Simulation summary

formula & space group & system & lab value & functional & remark & result \\
\hline
ordered In$_{0.125}$Al$_{0.875}$N & No. 156 & -1% biaxial strain in the (10-10) plane & - & DFT (PBEsol) & - & lattice constant c 20.24 Å; density 3.959 g/cm³; mean distance to the nearest neighbour 1.895 Å; shortest distance from In to its first shell of neighbours 2.044 Å; longest distance from In to its first shell of neighbours 2.177 Å; strain normal to the (10-10) plane 0.688 % \\
TaTiCSi & No. 160 & at 3 GPa & - & DFT (PBE) & - & change in volume -1.604 % \\
HfGeO$_4$ & No. 115 & - & - & DFT (LDA) & doubtful: it includes the strain energy of another functional's geometry & formation energy -2.74 eV per atom \\
Rb2PbSeSO6 & R-3m & - & - & LAK & doubtful: it includes the strain energy of another functional's geometry & formation energy -1.63 eV per atom \\
Fe2CoNi & P4/mmm & - & - & EAM (force field) & - & shear modulus (Hill average) 54.23 GPa; Young's modulus (Hill average) 145.9 GPa; elastic constant C11 177.3 GPa; elastic constant C12 145.8 GPa; elastic constant C13 146.4 GPa; elastic constant C33 177.9 GPa \\
B2 NbRu & No. 221 & - & - & DFT (PBE) & doubtful: the cell is unstable against strain in DFT & elastic constant C11 155.1 GPa; elastic constant C12 269.7 GPa; elastic constant C44 65.23 GPa \\
ZnLiCsF$_4$ & No. 123 & at 4 GPa & - & DFT (PBEsol) & - & hole mass (harmonic mean over directions) 1.453 m_e \\
AlN & No. 194 & started as NiAs type & AlN (hexagonal, P63mc): bulk modulus = 207.9 GPa & TPSS & - & bulk modulus 247 GPa \\
HfSSe & No. 156 & - & - & GW (G₀W₀@PBE) & - & calculated band gap 1.27 eV \\
MoWS$_2$Se$_2$ & No. 187 & - & - & rev-vdW-DF2 & - & electron effective mass 0.64 electron masses \\
Sb & No. 194 & - & - & DFT (PBE) & doubtful & energy relative to the Pm-3m structure 221.2 meV/atom \\
Co$_2$Os$_3$Sc$_2$C$_4$ & No. 55 & - & - & DFT (PBE) & - & lattice constant a 8.827 Å; lattice constant b 10.21 Å; lattice constant c 2.948 Å \\
Ni$_4$CoSi$_{10}$ & No. 139 & -3% uniaxial strain along [100], other dimensions held & - & GFN1-xTB (tight binding) & - & energy relative to the unstrained cell 7.113 meV/atom; uniaxial stress, positive in tension -5.274 GPa \\
melilite-type MgBa$_2$Ge$_2$O$_7$ & - & - & - & DFT (LDA) & - & calculated band gap 3.63 eV \\
Ge$_3$Sb$_5$ & No. 99 & - & - & PET-MAD-S 1.6 (machine-learned potential) & - & volume 28.3 Å³ per atom \\
TiVN2 & Pmm2 & +2% biaxial strain in the (010) plane, other dimensions held & - & GFN1-xTB (tight binding) & - & energy relative to the unstrained cell 8.596 meV/atom; mean in-plane stress, positive in tension 7.228 GPa \\